Computed values

HSE12s predicts that BaGa2Ge2 (space group Cmcm) has a mean density of states in a window of roughly ±0.4 eV centred on EF of 0.127 states/eV per atom.

DFT-r2SCAN predicts that a (010)-oriented Y2Ni2Sn surface (space group Immm) (11.1 Å thick film) has a calculated bandgap of 0.00 eV.

DFT (LDA) predicts that S_N in Zr5Al3N (space group P63/mcm) (sublattice concentration 1/4) (remark: doubtful: it includes the strain energy of another functional's geometry) has a substitution energy E_sub of 0.97 eV.

rev-vdW-DF2 gives a two-dimensional structure of TiMoS4 (space group Cm) (layer count 1) a calculated bandgap of 0.16 eV.

DFT-PBEsol predicts that a (10-10)-oriented Zr3Ir2RhGa3 surface (space group P-62m) (18.6 Å thick film) (remark: doubtful) has a mean density of states in a window of roughly ±0.2 eV centred on EF of 0.591 states/eV per atom.

DFT-PBEsol gives neutral V_Np in NpOSe (space group P4/nmm) (vs. pure elements, 24 atoms/cell) (remark: doubtful) a ΔEf of 5.06 eV.

DFT-PBEsol gives a (110)-oriented Pt4Au5 surface (space group I4/mmm) (12.1 Å thick film) a work function φ of 5.69 eV.

DFT (LDA) predicts that the (11-20) surface of Zn2Al3 (space group P-3m1) (9.8 Å film) (remark: doubtful: it includes the strain energy of another functional's geometry) has an E_surf of 1.01 J m-2.

DFT-HSE06 predicts that Sn_P (site 4 of 6) in RuP3 (space group P-1) (sublattice concentration 1/36) (remark: doubtful: it includes the strain energy of another functional's geometry) has a substitution energy E_sub of 3.11 eV.

PBEsol+D3(BJ) gives Ba2SiTe4 (space group P21/m) a calculated bandgap of 1.14 eV.

DFT-r2SCAN gives Co_Pd in MnFe3PdNi (space group Pm) (sublattice concentration 1/6) a unit cell dimension a of 4.586 Å, a lattice parameter b of 2.635 Å, a lattice parameter c of 6.313 Å, an average nearest-neighbor distance at the 12-coordinate dopant site of 2.591 Å and a relative variation of the volume per atom of -1.066 %.

DFT-HSE06 gives MoWNi4Si6 (space group Pm) a mean density of states in a window of roughly ±0.4 eV centred on EF of 0.160 states/eV per atom.

PET-MAD-S 1.6 (machine-learned potential) predicts that CaAg2Zn2 (space group I4/mmm) has a Voigt–Reuss–Hill shear modulus of 13.58 GPa, a modulus of elasticity (Hill average) of 37.69 GPa, an elastic stiffness constant C11 of 66.26 GPa, an elastic stiffness constant C12 of 41.77 GPa, an elastic stiffness constant C13 of 58.44 GPa and an elastic stiffness constant C33 of 80.16 GPa.

DFT-PBEsol gives ZnAlNO (space group Pca21) a median energy of optical excitations of 8.373 eV.

PET-OMAD-S (machine-learned potential) predicts that Ti8Si2CN3 (space group Cm) has a mean atomic volume of 12.0 Å³/atom.

DFT-r2SCAN predicts that HfZr2PdNiCuAl3 (space group Pm) has a mean atomic volume of 16.5 Å³/atom.

DFT-HSE06 predicts that neutral O_i in Ta2Nb (space group I4/mmm) (supercell size: 27 atoms, chemical potential limit: Nb-rich) (remark: doubtful: it includes the strain energy of another functional's geometry) has a ΔEf of -4.33 eV.

DFT-r2SCAN gives a (100)-oriented WPd3 surface (space group I4/mmm) (5.8 Å thick film) a mean density of states in a window of roughly ±0.2 eV centred on EF of 0.975 states/eV per atom.

DFT-r2SCAN gives a (11-20)-oriented Ba2BiI surface (space group R-3m) (12.6 Å thick film) an ionization potential of 3.31 eV.

DFT-PBEsol predicts that a (110)-oriented CaYAuAg surface (space group F-43m) (5.0 Å thick film) has a calculated bandgap of 0.00 eV.

DFT-r2SCAN predicts that neutral Pt_Ge in PtGeTe (space group Pca21) (vs. pure elements, 24 atoms/cell) has a ΔEf of 2.11 eV.

HISS+SOC predicts that a (001)-oriented Lu2Te3 surface (space group Fddd) (12.6 Å thick film) has an electron affinity of 3.62 eV.

r2SCAN0 gives Al5P2As3 (space group Imm2) a calculated bandgap of 2.89 eV.

DFT-PBEsol gives Ni3In (space group P63/mmc) (remark: doubtful: the average over energy may be far from the value at the Fermi level itself, and can even change the other way) an electron spin polarization in an energy window around EF of -18.64 %.

PET-OMAD-S (machine-learned potential) predicts that a (110)-oriented Bi3Te2Se2 surface (space group C2/m) (8.3 Å thick film) has an E_surf of 0.31 J m-2.

r2SCAN+D4 gives a (11-20)-oriented GaAlAsSb surface (space group R3m) (8.4 Å thick film) an electron affinity of 4.02 eV.

DFT-PBEsol gives Sc2WRh9 (space group P4/mmm) a mean density of states in a window of roughly ±0.4 eV centred on EF of 0.872 states/eV per atom.

DFT-r2SCAN predicts that a (10-10)-oriented Sc4Rh2CuZn surface (space group R-3m) (3.9 Å thick film) has a work function φ of 3.15 eV.

v2-sregTM gives Ag_Ni (site 4 of 4) in RuCo7Ni4 (space group P3m1) (25% Ag-doped) a mean density of states in a window of roughly ±0.4 eV centred on EF of 0.969 states/eV per atom, an electron spin polarization in an energy window around EF of -51.36 %, a total magnetic moment per cell of 13.55 μ_B and a highest spin moment of any atom of 1.829 μ_B.

r2SCAN-L gives a neutral Ti vacancy (site 2 of 3) in Ti7MoC4 (space group R3m) (24-atom cell, from the pure elements) (remark: doubtful: it includes the strain energy of another functional's geometry) a ΔEf of 4.11 eV.

GAM predicts that a neutral Ta vacancy (14-fold site) in Ta4Ni3 (space group Cmmm) (28-atom cell) has a mean density of states in a window of roughly ±0.4 eV centred on EF of 0.978 states/eV per atom.

mBEEF gives neutral Hg_i in CdHgZn3Te5 (space group Cm) (30-site supercell) a calculated largest gap near EF of 0.461 eV and a calculated energy separation between the highest filled and lowest empty states of 0.461 eV.